At the rev-vdW-DF2 level, the band of the N-C stretch of CH3 bonded to N (mixed with the skeletal bend at Hf bonded to three N and two O; N-C stretch of CH2 bonded to C and N; one mode per cell) at the reacting site after the step O-H* + Hf(NEtMe)4 → O-Hf(NEtMe)3* + HNEtMe on α-cristobalite SiO2(101) with 4.9 single silanols per nm² (1.6 nm² cell) (remark: such values missed their lab check in r2SCAN+rVV10; the product may have lower forms) shows a vibrational frequency in the harmonic approximation of 1123 cm^-1. At the r2SCAN+rVV10 level, a gain peak (mostly the antisymmetric Ge-H stretch of GeH3 bonded to Ge) in the infrared difference spectrum (after less before, reacting groups only, field normal to the surface, 20 cm-1 line width) of the step GeH4(g) → GeH3* + H* (at neighbouring atoms of two dimers in one row (bare Ge and bare Ge)) on clean 2×1-reconstructed Si(001) surface (A_cell = 2.4 nm²) (remark: the product may have lower forms) shows a vibrational frequency in the harmonic approximation of 2152 cm^-1.